| crystal | space group | system | functional | remark | highest-frequency Γ mode without LO–TO splitting [1/cm] |
|---|---|---|---|---|---|
| copper metasilicate (CuSiO3) | Pmma, No. 51 | -3% uniaxial strain along [010] | r2SCAN+D3(BJ) | not the ground state; without LO-TO splitting | 1095 |
| Heusler Rh2CuSn | Fm-3m | - | DFT (r2SCAN) | without LO-TO splitting | 210 |
| Y3CuSnS7 | P63, No. 173 | - | hybrid DFT (HSE06) | without LO-TO splitting | 394 |
| MgLuNO | Pmc21, No. 26 | on the lattice of MgLaNO | MACE-MPA-0 (machine-learned potential) | without LO-TO splitting | 487 |
| Cd3HgS2Te2 | R3m | - | Stillinger-Weber (force field) | without LO-TO splitting | 349 |
| KRbTeSe | P3m1, No. 156 | - | PET-OMAD-S (machine-learned potential) | without LO-TO splitting | 167 |
| Ti2ZnN MAX phase | - | +1% biaxial strain in the (0001) plane | PET-MAD-S 1.6 (machine-learned potential) | without LO-TO splitting | 598 |
| BeZn3Se4 | P3m1 | - | DFT (PBEsol) | without LO-TO splitting | 512 |